Computed values

According to spin-polarized r²SCAN+rVV10 on geometries relaxed without spin, a short-circuited TaN(111)/Hf0.5Zr0.5O2(001)/TaN(111) capacitor with a polar Pca2_1 film and Ta-terminated electrodes (8 cation planes thick, ordered alloy, rock-salt TaN strained to fit the film, abrupt single-domain model, polarization counted from cubic fluorite, with 1 O removed for each outermost cation at its top interface, polarized toward the top interface) (remark: not checked against measurements; an electrode reconstructed; an electrode reconstructed in the reference capacitor; includes any change in the interface's reconstruction) has an uncorrected oxygen removal energy at the stoichiometric interface with respect to O2 at 0 K of 5.24 eV per O removed. At the DFT-r2SCAN level, an O atom (bonded to 2 Ga and 1 Zn; 3.34 Å from the defect) at interstitial H (charge -1; as a hydroxyl; nearest metals Ga at 2.3 Å, Ga at 2.4 Å, Ga at 2.6 Å, Zn at 2.7 Å and Ga at 3.1 Å) in amorphous gallium-zinc oxide (5:1 Ga:Zn) (remark: not checked against measurements; a learned potential made the glass; metals trap two of the electrons; without the cell's charged background, about 0.2 eV higher per unit of positive charge; with the core hole its sign may differ) shows an O 1s XPS binding energy shift (initial-state approximation) referenced to the mean of all O sites in the defect-free film of -0.02 eV and an initial-state ΔBE(O 1s) vs. the same atom without the defect of 0.12 eV.